ilmenite-type lithium metaniobate, Al replacing Li (AlLi), 1 out of 8 by AM05 → net spin moment of the cell 1.951 μB, largest spin moment on one atom 0.257 μB
tetragonal triuranium silicide, Ge replacing Si (GeSi), 25% Ge-doped by PBEsol → density of states within about 0.4 eV of the Fermi level 2.194 states/eV per atom
alpha-copper(II) orthovanadate, Re replacing vanadium (Re_V), 1 out of 4 by HSE06 → calculated gap between filled and empty levels 0.352 eV, net spin moment of the cell 4 μB, largest spin moment on one atom 0.747 μB
YRu4P2 [P4_2/mnm, tetragonal] by PET-MAD-S 1.6 (machine-learned potential) → lowest optical phonon at the zone centre (negative if imaginary) 20.58 cm⁻¹